Ir21Al2Cd (Immm, no. 71)
functional: r2SCAN
average distance from Al to its 12 nearest neighbors: 2.695 Å

Fe3As (P6_3/mmc, no. 194), (0001)-oriented surface, 10.5 Å slab
functional: PBEsol+DMFT
highest long-lived on-site d-electron moment in the paramagnetic (PM) phase: 2.343 μB
maximum equal-time d-shell moment: 2.638 μB

HfPtSi (Pnma), Fe substituting for Si, 1 in 8
functional: HSE06
remark: doubtful: the moment doesn't fit the electron count, so bands are partly filled on this k-mesh
theoretical ε(lowest unoccupied) − ε(highest occupied): 0.000 eV
net spin magnetic moment per cell: 2.25 μB
largest on-site spin moment: 2.969 μB

La2Y6AgAu3 (I4mm, no. 107)
functional: PBEsol
incompressibility: 54 GPa